With r²SCAN+rVV10, we obtain for AlGeSe (R-3m, no. 166) an exfoliation energy normalised by in-plane area of 14.9 meV/Å^2.
Calculations on Sn2O3 (P2_1/c, no. 14) with optB86b-vdW yield an exfoliation energy normalised by in-plane area of 24.6 meV/Å^2.
Calculations on InGeSe (R-3m) with vdW-DF-cx yield an exfoliation energy normalised by in-plane area of 17.6 meV/Å^2.
With r²SCAN+rVV10, we obtain for BaBi2O4 (C2/m) an exfoliation energy normalised by in-plane area of 22.2 meV/Å^2 and a non-dispersion part of the exfoliation energy of 6.9 meV/Å^2.
With r²SCAN+rVV10, we obtain for SnGd2I2 (R-3m, no. 166) an exfoliation energy normalised by in-plane area of 13.3 meV/Å^2 and a non-dispersion part of the exfoliation energy of 1.9 meV/Å^2.
With optB86b-vdW, we obtain for Nb3Se2 (I4/mmm, no. 139) an exfoliation energy normalised by in-plane area of 30.3 meV/Å^2.
Calculations on ε-InSe with r²SCAN+rVV10 yield an exfoliation energy normalised by in-plane area of 15.4 meV/Å^2.
With optB86b-vdW, we obtain for SbTe2 (P-3m1, no. 164) an exfoliation energy normalised by in-plane area of 27.5 meV/Å^2.
Calculations on VCa2Cl6 (C2/m, no. 12) with r²SCAN+U+rVV10 yield an exfoliation energy normalised by in-plane area of 10.8 meV/Å^2.
Calculations on dehydroxylated pyrophyllite (Al2Si4O11) with r²SCAN+rVV10 yield an exfoliation energy normalised by in-plane area of 15.0 meV/Å^2.
Calculations on Nb2AsS10 (P2_12_12, no. 18) (orbitals: As Nb S) with r²SCAN+D4 yield an exfoliation energy normalised by in-plane area of 11.6 meV/Å^2, a monolayer VBM As(s) fraction of 0.00 %, a relative As-p weight at the valence band edge of the isolated layer of 0.00 %, a monolayer VBM Nb(s) fraction of 1 %, a contribution of niobium d orbitals to the top of the valence band of an isolated single layer of 69 % and a monolayer VBM S(s) fraction of 0.00 %.